RhNi<sub>3</sub>Cu<sub>4</sub> (space group I4/mmm), at a pressure of 15 GPa by r2SCAN+rVV10 → magnetization M 0.2 μ_B/atom
Fe<sub>3</sub>PtNi<sub>4</sub> (space group Pmmm), +0.5% axial strain in the [100] direction by PBEsol → magnetization M 1.4 μ_B/atom
C<sub>26</sub>H<sub>12</sub>Br<sub>4</sub>FeO<sub>2</sub>S<sub>12</sub> (space group C2/c), -1% equibiaxial strain in (001) by rVV10 → magnetization M 0.1 μ_B/atom
MnFe2MgN (space group P4/mmm), +2% biaxial strain in the (001) plane, other dimensions held by sX-LDA → magnetization M 2.1 μ_B/atom